Simulation summary

Task: estimate the r2SCAN meta-GGA result for CuTe on a CdSe(101̄0) substrate.
Answer: interface energy 0.37 J/m²